Computed values

r²SCAN+SOC gives the (010) surface of Y7Pd2S2 (Imm2) (14.9 Å film) a work function of 3.63 eV.